Calculated properties

Crystal  Space group  Functional  Result
CuIrNSr2  P4/mmm  DFT (r2SCAN)  bandwidth of hyperbolic dispersion 0.08 eV; average imaginary part of the interband relative permittivity (800–2500 nm) 9.4
BiHMgRa  P3m1  r²SCAN+rVV10  shortest Mg–H distance 1.89 angstrom; shortest Ra–H distance 2.85 angstrom; shortest Mg–Bi distance 2.87 angstrom
F6Fr2RbSc  Fm-3m  DFT (r2SCAN)  mean Bader atomic volume of francium 39.7 Å³; mean Bader atomic volume of rubidium 23.8 Å³; mean Bader atomic volume of scandium 8.0 Å³; mean Bader atomic volume of fluorine 16.5 Å³
CuC4N10H10Cl2  P-1  r²SCAN+rVV10  net magnetization 0.0 μB/atom